[HSE06-D3//r²SCAN+rVV10] CoCp2 adsorbed on aminated monoclinic HfO2(001), with 3.8 bridging NH2 and 3.8 bridging OH per nm², coverage 0.95 per nm², intact (remark: not checked against measurements; the surface is metastable, as it has a lower form): ΔE_ads (negative means binding) = -0.78 eV